Na₂AgAs [Cmcm, No. 63], using the Na₂AgSb cell parameters by GW (G₀W₀@r2SCAN) => calculated Eg^dir 1.190 eV
CsCaCO3F [P-6m2] by r2SCAN+D4 => electron band mass 0.52 m_e